DFT results

When As on O's site in rhombohedral BaTiO3 (space group R3m) is calculated with DFT (r2SCAN), the number of unpaired electrons in the +5 charge state is 0.0, the number of unpaired electrons in the +3 charge state is 0.0, the number of unpaired electrons in the 0 charge state is 1, the number of unpaired electrons in the -1 charge state is 0.0 and the local magnetic moment on the As atom in charge state 0, within its PAW sphere is 0.38 μ_B.
When the Ta_Ge defect in ordered Ge₀.₂₅Si₀.₇₅ (space group P4̄m2) (ordered alloy) is calculated with DFT (r2SCAN) (remark: the spin is unsure), the number of unpaired electrons in the +1 charge state is 0.0, the number of unpaired electrons in the 0 charge state is 1, the number of unpaired electrons in the -1 charge state is 2, the local magnetic moment on the Ta atom in charge state 0, within its PAW sphere is 0.56 μ_B and the local magnetic moment on the Ta atom in charge state -1, within its PAW sphere is 0.95 μ_B.
When the Wᵢ defect in bixbyite In₂O₃ is calculated with DFT (r2SCAN) (remark: the spin is unsure; a lower state may be missing), the number of unpaired electrons in the +6 charge state is 0.0, the number of unpaired electrons in the +5 charge state is 1 and the number of unpaired electrons in the +4 charge state is 0.0.
When Pt on Mg's site in MgO (space group Fm-3m) is calculated with DFT (r2SCAN) (remark: the spin is unsure), the number of unpaired electrons in the +2 charge state is 0.0, the number of unpaired electrons in the +1 charge state is 1, the number of unpaired electrons in the 0 charge state is 2, the number of unpaired electrons in the -1 charge state is 1, the number of unpaired electrons in the -2 charge state is 0.0 and the local magnetic moment on the Pt atom in charge state +1, within its PAW sphere is 0.60 μ_B.
When the Ru_Ta defect in ferroelectric LiTaO₃ is calculated with DFT (r2SCAN) (remark: the spin is unsure), the number of unpaired electrons in the +3 charge state is 0.0, the number of unpaired electrons in the +2 charge state is 1, the number of unpaired electrons in the +1 charge state is 2, the number of unpaired electrons in the 0 charge state is 3, the number of unpaired electrons in the -1 charge state is 2 and the number of unpaired electrons in the -2 charge state is 1.
We ran DFT (r2SCAN) on interstitial Na in ScAl7N8 (space group Cm) (an ordered alloy) (remark: a lower state may be missing) and found that its number of unpaired electrons in the +1 charge state is 0.0 and its number of unpaired electrons in the 0 charge state is 1.
We ran DFT (r2SCAN) on the Mn_Al defect in ordered In₀.₁₂₅Al₀.₈₇₅N (space group Cm) (ordered alloy, Wyckoff position 4b, coordinated by 4 N at an average distance of 1.90 Å) and found that its number of unpaired electrons in the +2 charge state is 2, its number of unpaired electrons in the +1 charge state is 3, its number of unpaired electrons in the 0 charge state is 4, its number of unpaired electrons in the -1 charge state is 5, its local magnetic moment on the Mn atom in charge state +2, within its PAW sphere is 1.97 μ_B and its local magnetic moment on the Mn atom in charge state +1, within its PAW sphere is 2.85 μ_B.
When the Zn_Zr defect in ordered Hf₀.₅Zr₀.₅O₂ (space group P1̄) (ordered alloy) is calculated with DFT (r2SCAN), the number of unpaired electrons in the 0 charge state is 0.0, the number of unpaired electrons in the -1 charge state is 1 and the number of unpaired electrons in the -2 charge state is 0.0.
We ran DFT (r2SCAN) on the C_Mg defect in normal spinel MgAl₂O₄ (remark: the spin is unsure) and found that its number of unpaired electrons in the +2 charge state is 0.0, its number of unpaired electrons in the 0 charge state is 0.0, its number of unpaired electrons in the -1 charge state is 1, its number of unpaired electrons in the -2 charge state is 2, its local magnetic moment on the C atom in charge state -1, within its PAW sphere is 0.38 μ_B and its local magnetic moment on the C atom in charge state -2, within its PAW sphere is 0.68 μ_B.
When the Cl_O defect in wurtzite BeO is calculated with DFT (r2SCAN), the number of unpaired electrons in the +1 charge state is 0.0, the number of unpaired electrons in the 0 charge state is 1, the number of unpaired electrons in the -1 charge state is 0.0 and the local magnetic moment on the Cl atom in charge state 0, within its PAW sphere is 0.00 μ_B.
When the Bᵢ defect in HfSiO₄ (space group I4₁/amd) is calculated with DFT (r2SCAN) (remark: the spin is unsure; a lower state may be missing), the number of unpaired electrons in the +3 charge state is 0.0, the number of unpaired electrons in the +1 charge state is 0.0, the number of unpaired electrons in the -1 charge state is 0.0, the number of unpaired electrons in the -2 charge state is 1, the number of unpaired electrons in the -3 charge state is 0.0 and the local magnetic moment on the B atom in charge state -2, within its PAW sphere is 0.26 μ_B.
We ran DFT (r2SCAN) on the Cᵢ defect in Al₇BN₈ (space group Cm) (ordered alloy) (remark: the spin is unsure; a lower state may be missing) and found that its number of unpaired electrons in the +4 charge state is 0.0, its number of unpaired electrons in the +2 charge state is 0.0, its number of unpaired electrons in the 0 charge state is 0.0, its number of unpaired electrons in the -1 charge state is 1, its number of unpaired electrons in the -2 charge state is 0.0 and its local magnetic moment on the C atom in charge state -1, within its PAW sphere is 0.34 μ_B.
When Bi on Si's site in α-quartz SiO2 (space group P3221) is calculated with DFT (r2SCAN), the number of unpaired electrons in the +1 charge state is 0.0, the number of unpaired electrons in the 0 charge state is 1, the number of unpaired electrons in the -1 charge state is 0.0 and the number of unpaired electrons in the -3 charge state is 0.0.
When the Y_Ga defect in α-Ga₂O₃ is calculated with DFT (r2SCAN), the number of unpaired electrons in the +1 charge state is 1 and the number of unpaired electrons in the 0 charge state is 0.0.
We ran DFT (r2SCAN) on the Bᵢ defect in AlAs (remark: the spin is unsure; a lower state may be missing; the guest may have taken a host atom's site) and found that its number of unpaired electrons in the +3 charge state is 0.0.
When the Coᵢ defect in alpha-AlF₃ is calculated with DFT (r2SCAN) (remark: a lower state may be missing), the number of unpaired electrons in the +2 charge state is 3, the number of unpaired electrons in the +1 charge state is 2, the number of unpaired electrons in the -1 charge state is 2, the number of unpaired electrons in the -2 charge state is 1, the local magnetic moment on the Co atom in charge state +2, within its PAW sphere is 2.77 μ_B and the local magnetic moment on the Co atom in charge state +1, within its PAW sphere is 1.92 μ_B.
When the Coᵢ defect in tetragonal PbTiO₃ (space group P4mm) is calculated with DFT (r2SCAN) (remark: a lower state may be missing), the number of unpaired electrons in the +3 charge state is 2, the number of unpaired electrons in the +2 charge state is 1, the number of unpaired electrons in the +1 charge state is 0.0, the local magnetic moment on the Co atom in charge state +3, within its PAW sphere is 1.69 μ_B and the local magnetic moment on the Co atom in charge state +2, within its PAW sphere is 0.99 μ_B.
We ran DFT (r2SCAN) on Li on C's site in 4H-SiC (space group P63mc) (on the 2a site with 4 Si neighbours at a mean 1.89 Å) (remark: the spin is unsure) and found that its number of unpaired electrons in the +3 charge state is 0.0, its number of unpaired electrons in the +2 charge state is 1, its number of unpaired electrons in the 0 charge state is 1, its number of unpaired electrons in the -1 charge state is 0.0, its local magnetic moment on the Li atom in charge state +2, within its PAW sphere is 0.02 μ_B and its local magnetic moment on the Li atom in charge state 0, within its PAW sphere is 0.01 μ_B.
We ran DFT (r2SCAN) on the Ru_Sn defect in rutile SnO₂ (space group P4₂/mnm) (remark: the spin is unsure) and found that its number of unpaired electrons in the +1 charge state is 3, its number of unpaired electrons in the 0 charge state is 2, its local magnetic moment on the Ru atom in charge state +1, within its PAW sphere is 2.13 μ_B and its local magnetic moment on the Ru atom in charge state 0, within its PAW sphere is 1.55 μ_B.
When the Sb_Y defect in YAl₃N₄ (space group Cm) (ordered alloy) is calculated with DFT (r2SCAN), the number of unpaired electrons in the +2 charge state is 0.0, the number of unpaired electrons in the +1 charge state is 1, the number of unpaired electrons in the 0 charge state is 0.0 and the local magnetic moment on the Sb atom in charge state +1, within its PAW sphere is 0.12 μ_B.
When the Si_Se defect in rhombohedral InSe (Wyckoff 3a site, 3-fold coordinated by In, mean neighbour distance 2.65 Å) is calculated with r²SCAN+rVV10, the number of unpaired electrons in the 0 charge state is 0.0, the number of unpaired electrons in the -1 charge state is 1 and the local magnetic moment on the Si atom in charge state -1, within its PAW sphere is 0.19 μ_B.
We ran DFT (r2SCAN) on the Zr_Sc defect in cubic Sc₂O₃ (Wyckoff 8a site, 6-fold coordinated by O, mean neighbour distance 2.12 Å) (remark: the spin is unsure) and found that its number of unpaired electrons in the +1 charge state is 0.0, its number of unpaired electrons in the 0 charge state is 1 and its number of unpaired electrons in the -1 charge state is 0.0.
We ran r²SCAN+rVV10 on the Cuᵢ defect in AlSb (remark: a lower state may be missing) and found that its number of unpaired electrons in the +1 charge state is 0.0 and its number of unpaired electrons in the 0 charge state is 1.
We ran DFT (r2SCAN) on the Sn_P defect in zinc-blende AlP (space group F4̄3m) (remark: the spin is unsure) and found that its number of unpaired electrons in the 0 charge state is 1, its number of unpaired electrons in the -1 charge state is 0.0 and its local magnetic moment on the Sn atom in charge state 0, within its PAW sphere is 0.25 μ_B.
When the Cu_Pb defect in Pb₂ZrTiO₆ (space group R3m) (Wyckoff 3a site, 9-fold coordinated by O, mean neighbour distance 2.77 Å) is calculated with DFT (r2SCAN) (remark: the spin is unsure), the number of unpaired electrons in the +1 charge state is 0.0, the number of unpaired electrons in the 0 charge state is 1, the number of unpaired electrons in the -1 charge state is 0.0 and the local magnetic moment on the Cu atom in charge state 0, within its PAW sphere is 0.58 μ_B.
We ran r²SCAN+rVV10 on Si on S's site in 3R-MoS2 (space group R3m) (on the 3a site with 3 Mo neighbours at a mean 2.40 Å) (remark: a lower state may be missing) and found that its number of unpaired electrons in the 0 charge state is 0.0, its number of unpaired electrons in the -1 charge state is 1, its number of unpaired electrons in the -2 charge state is 0.0 and its local magnetic moment on the Si atom in charge state -1, within its PAW sphere is 0.24 μ_B.
We ran DFT (r2SCAN) on the Re_Si defect in zinc-blende Ge₀.₅Si₀.₅ (remark: the spin is unsure) and found that its number of unpaired electrons in the +1 charge state is 2, its number of unpaired electrons in the 0 charge state is 1, its number of unpaired electrons in the -1 charge state is 0.0, its local magnetic moment on the Re atom in charge state +1, within its PAW sphere is 1.74 μ_B and its local magnetic moment on the Re atom in charge state 0, within its PAW sphere is 0.88 μ_B.
When the Liᵢ defect in ZrSiO₄ (space group I4₁/amd) is calculated with DFT (r2SCAN) (remark: a lower state may be missing), the number of unpaired electrons in the +1 charge state is 0.0 and the number of unpaired electrons in the 0 charge state is 1.
We ran DFT (r2SCAN) on the Niᵢ defect in tetragonal HfO₂ (remark: a lower state may be missing) and found that its number of unpaired electrons in the +3 charge state is 1, its number of unpaired electrons in the +2 charge state is 2, its number of unpaired electrons in the +1 charge state is 1, its number of unpaired electrons in the 0 charge state is 0.0, its number of unpaired electrons in the -2 charge state is 0.0 and its local magnetic moment on the Ni atom in charge state +3, within its PAW sphere is 0.78 μ_B.
When the W_Al defect in CuAu-I Ga₀.₅Al₀.₅As (ordered alloy) is calculated with DFT (r2SCAN) (remark: the spin is unsure), the number of unpaired electrons in the +1 charge state is 2, the number of unpaired electrons in the 0 charge state is 1, the number of unpaired electrons in the -1 charge state is 0.0, the local magnetic moment on the W atom in charge state +1, within its PAW sphere is 1.58 μ_B and the local magnetic moment on the W atom in charge state 0, within its PAW sphere is 0.82 μ_B.
When the Coᵢ defect in GeAsSe (space group Pnna) is calculated with r²SCAN+rVV10 (remark: a lower state may be missing), the number of unpaired electrons in the +2 charge state is 3, the number of unpaired electrons in the +1 charge state is 2, the number of unpaired electrons in the 0 charge state is 1, the number of unpaired electrons in the -1 charge state is 0.0, the local magnetic moment on the Co atom in charge state +2, within its PAW sphere is 2.39 μ_B and the local magnetic moment on the Co atom in charge state +1, within its PAW sphere is 1.84 μ_B.
When the Zr_Al defect in corundum (Al₂O₃) is calculated with DFT (r2SCAN) (remark: the spin is unsure), the number of unpaired electrons in the +1 charge state is 0.0, the number of unpaired electrons in the 0 charge state is 1, the number of unpaired electrons in the -1 charge state is 2, the local magnetic moment on the Zr atom in charge state 0, within its PAW sphere is 0.71 μ_B and the local magnetic moment on the Zr atom in charge state -1, within its PAW sphere is 1.32 μ_B.